SiC (P6_3mc) / DFT (r2SCAN) / shear modulus G: 187 GPa / Young's modulus of elasticity: 437 GPa [expt.: SiC (alpha, P63mc): shear modulus 192 GPa (293 K); SiC (phase not stated): Young's modulus 400 GPa (fibre)]